Calculated properties

compound; symmetry; method; remark; result
K3DyY2Se6; C2/m, monoclinic; DFT-HSE06; 4f levels left out; calculated band-gap energy 2.75 eV
C13H15BrNO5Re; P-1, triclinic; r2SCAN+rVV10; -; energy separation ΔE to the next valence band 0.01 eV
Ba2Bi; I4/mmm, tetragonal; r2SCAN+rVV10; -; "abs. cross section per particle volume (small sphere in water, 400–700 nm) 13 μm²/μm³; abs. cross section per particle volume (small sphere in water, 700–1350 nm) 4.2 μm²/μm³"
Sc8C3S4F; R-3m; DFT-r2SCAN; -; "interband part of Im ε(ω) at a photon energy of 3 eV 5.8; interband part of Im ε(ω) at a photon energy of 5 eV 7.2"
Rb2(OH)I; P21/m, monoclinic; DFT-HSE06; -; "calculated smallest valence-to-conduction band separation at the same k-point 4.58 eV; calculated band gap including spin-orbit coupling 4.44 eV; calculated smallest direct gap including spin–orbit coupling (SOC) 4.44 eV"
NiCo2O6; C2/m, monoclinic; r2SCAN+U+rVV10; -; stiffness matrix element C46 59.2 GPa
PbOsF7; P-1, triclinic; r2SCAN+rVV10; -; "average Bader charge of Pb 1.67 e; average Bader charge of Os 2.77 e; average Bader charge of F -0.63 e"
Nb4C2SbAs; P-6m2, hexagonal; DFT-r2SCAN; -; mean atomic volume 15.2 A^3/atom
RaAs3; C2/m, monoclinic; r2SCAN+rVV10; -; "average Bader charge of Ra 1.38 e; average Bader charge of As -0.46 e"
pyrochlore Gd2Ir2O7; -; DFT-r2SCAN; -; "n(O 2p) per atom summed over filled states 4.9; oxygen 2p band centre (filled states only, Fermi level at zero) -4.45 eV"
francisite-type YCu3O2(SeO3)2Cl; -; r2SCAN shifted to the HSE06 gap; -; "refractive index at 589 nm for light polarized along a 2.02; b-axis refractive index at 589 nm 2.00; index of refraction for c-polarized light (589 nm) 1.94"
YRh3Zn2; P6/mmm, hexagonal; DFT-r2SCAN; -; ρ × λ (worst axis) 16.4 ×10⁻¹⁶ Ω m²
Mg4Ni5Sb4; R3m; DFT-r2SCAN; -; "shortest Mg–Ni bond length 2.53 Å; shortest Ni–Sb bond length 2.56 Å"
Lu2ReC2; Pnma, orthorhombic; DFT-r2SCAN; -; "shortest Re–C bond length 1.92 Å; shortest Lu–C bond length 2.43 Å"
Rb3SnBr6; R-3, rhombohedral; r2SCAN+rVV10 shifted to the HSE06 gap; -; "no(589 nm) 1.85; index of refraction for c-polarized light (589 nm) 1.82"
KSrCu2Cl6; P-1, triclinic; DFT-r2SCAN; -; "Curie point temperature 13 K; T_MFA 18 K; Curie–Weiss θ 18 K; magnon bandwidth 32 meV"